Calculations on InZnZr (space group Cmmm) with r2SCAN yield a calculated bandgap energy of 0.00 eV.

Calculations on Mg3Rh2Ga2 (space group R-3m) with r2SCAN yield an ε′(633 nm) of 0.61 and an optical dielectric constant (imaginary part, 633 nm) of 14.

With r2SCAN, we obtain for LiMgPdSn-type GaNiCoMn a logarithmic derivative of the magnetic moment with respect to volume of 0.39 and a K of 179 GPa.

With r2SCAN, we obtain for PtRhSc2 (space group Fm-3m) a wavelength of the reflectance dip of 480 nm and a dip reflectivity R_dip of 23 %.

With r2SCAN, we obtain for Y6P3TeS2 (space group C2/m) a bare Drude plasma energy of 4.02 eV, a minimum unscreened ħω_p over polarizations of 3.35 eV, a lowest-energy plasmon of 1.76 eV, an optical transparency window width ΔE above the plasmon of 0.36 eV, a solar absorptance αs (opaque) of 55 % and a fraction of daylight transmitted by a 10-nm-thick film of 75 %.

Calculations on La4SiPSe2 (space group P2/m) with r2SCAN+rVV10 yield a La–P nearest-neighbor distance of 3.00 Å, a La–Si nearest-neighbor distance of 3.01 Å and a La–Se nearest-neighbor distance of 3.11 Å.

Calculations on ThSr3Na2S6 (space group C2/m) with r2SCAN+rVV10 yield an electron effective mass me* at 2° to [101] of 0.44 m_0, an electron effective mass along the b axis of 0.46 m_0 and an electron effective mass me* at 2° to [10−1] of 1.2 m_0.

Calculations on AuLaAsO (space group P4/nmm) with r2SCAN yield a volume of 19.5 Å³ per atom.

With r2SCAN, we obtain for Al3AgK2F12 (space group R-3m) an Al–F nearest-neighbor distance of 1.76 Å, an Ag–F nearest-neighbor distance of 2.48 Å and a K–F nearest-neighbor distance of 2.61 Å.

Calculations on C15H13KN2OS2 (space group P-1) with r2SCAN+rVV10 shifted to the HSE06 gap yield a long-wavelength index of refraction of 1.87, an ε∞ of 3.50, an index of refraction at 589 nm of 1.95, an optical anisotropy Δn in the long-wavelength limit of 0.444, a double refraction for 589 nm light of 0.539 and an Abbe number of 14.

Calculations on PtMgY (space group Pnma) with r2SCAN yield a modulus of rigidity of 31.6 GPa, a Young's modulus of elasticity of 84.9 GPa, a Poisson's ratio of 0.34, a density of 8.04 g/cm3, a K of 90.6 GPa and an AU of 0.63.

With r2SCAN, we obtain for RbBaZn2F8 (space group I-4) a net spin moment of 0.08 μB per atom.

With HSE06, we obtain for C15H11ClO2 (space group P-1) a calculated minimum direct band gap of 3.73 eV and a calculated Eg^SOC of 3.66 eV.

With r2SCAN+rVV10, we obtain for Sr3Ba3Sb4As2 (space group P-62m) a smallest arsenic–arsenic separation d_min of 2.49 Å, a smallest antimony–antimony separation d_min of 2.98 Å, a Sr–As nearest-neighbor distance of 3.23 Å and a Ba–As nearest-neighbor distance of 3.35 Å.

With r2SCAN shifted to the HSE06 gap, we obtain for ReRa2F8 (space group C2/m) a refractive index at 589 nm for light polarized along b of 1.51, a refractive index at 589 nm normal to the ab plane of 1.53 and a refractive index for 589 nm light polarised parallel to the a-axis of 1.54.

With r2SCAN+rVV10, we obtain for B17H17S2 (space group P-1) an enthalpy of formation of -0.11 eV/atom.

With HSE06, we obtain for Cu2YF6 (space group C2/m) a size of the largest magnetic moment inside any copper atomic sphere of 0.44 μ_B.

Calculations on NdPrLa2O4Se3 (space group Amm2) with r2SCAN shifted to the HSE06 gap yield a refractive index for 589 nm light polarised parallel to the a-axis of 4.30, a refractive index at 589 nm for light polarized along b of 2.40 and a refractive index nc at 589 nm of 2.31.

With r2SCAN, we obtain for AlLa2Ge2 (space group C2/m) a ρλ along the worst axis of 57.7 ×10⁻¹⁶ Ω m².

Calculations on WTl2Cl8 (space group C2/m) with r2SCAN+SOC yield a SOC-induced valence-band spin splitting of 0.00 meV, a linear-in-k valence-band spin-splitting parameter of 0.00 eV Å, a conduction-band spin splitting Δc of 0.00 meV and a spin-splitting parameter α of the conduction band of 0.00 eV Å.

With r2SCAN+U, we obtain for CrMgLa2O6 (space group P-1) an electron occupation of the 5d subshell per lanthanum atom of 1.1, a VBM-referenced center of mass of the occupied La 5d partial DOS of -3.02 eV, an electron occupation of the 4f subshell per lanthanum atom of 0.2, a VBM-referenced center of mass of the occupied La 4f partial DOS of -2.11 eV, an electron occupation of the 3d subshell per chromium atom of 3.9 and a VBM-referenced center of mass of the occupied Cr 3d partial DOS of -3.02 eV.

With r2SCAN+rVV10, we obtain for HfRb2Br4F2 (space group C2/m) a volume of 27.9 Å³ per atom.

Calculations on Ga3Mn2Cr4N3 (space group C2/c) with r2SCAN yield a mean Cr Bader volume of 9.7 Å3, a mean Mn Bader volume of 10.6 Å3, a mean Ga Bader volume of 17.3 Å3 and a mean N Bader volume of 9.9 Å3.

With r2SCAN, we obtain for InPt3Sb2 (space group Cmcm) a bare Drude plasma energy of 5.29 eV, a minimum unscreened ħω_p over polarizations of 4.95 eV, a lowest-energy plasmon of 15.19 eV, a plasmonic FOM (−Re ε/Im ε) at 633 nm of 0.60, a solar absorptance αs (opaque) of 33 % and a fraction of daylight transmitted by a 10-nm-thick film of 29 %.

With r2SCAN+rVV10, we obtain for Bi3O2Se3 (space group I4/mmm) a ΔE(VB1–VB2) of 0.15 eV.

Calculations on La6Si7Br3 (space group Pmmn) with r2SCAN yield a volume of 26.3 Å³ per atom.

With r2SCAN+rVV10, we obtain for NaLiSbCl6 (space group P-31c) a calculated minimum direct band gap of 1.84 eV and a calculated Eg^SOC of 0.28 eV.

Calculations on FeTm3Si3 (space group C2/m) with r2SCAN yield a C11 of 196 GPa, a C12 of 58.3 GPa, a C13 of 36.1 GPa, a C22 of 188 GPa, a C23 of 61.2 GPa and a C33 of 205 GPa.

With r2SCAN, we obtain for Al2Ni6Gd3 (space group Im-3m) a wavelength of the reflectance dip of 390 nm and a dip reflectivity R_dip of 45 %.

With HSE06, we obtain for NpSc3Cs3Se8 (space group R-3m) a calculated minimum direct band gap of 2.33 eV.

With r2SCAN+rVV10 shifted to the HSE06 gap, we obtain for C20H40CuN6O8 (space group P-1) a long-wavelength index of refraction of 1.61, an ε∞ of 2.59, an index of refraction at 589 nm of 1.63, an optical anisotropy Δn in the long-wavelength limit of 0.154, a double refraction for 589 nm light of 0.163 and an Abbe number of 53.

Calculations on NbNa2CsO4 (space group I-42m) with r2SCAN shifted to the HSE06 gap yield a direct absorption onset at α = 1 μm⁻¹ of 6.09 eV, a calculated optical absorption onset relative to Eg of 0.63 eV, a direct absorption onset at α = 10 μm⁻¹ of 6.70 eV, an absorption coefficient at 589 nm from direct transitions of 0.00 per μm and a theoretical maximum power conversion efficiency of a 0.5 μm thick solar cell from direct absorption of 0.0 %.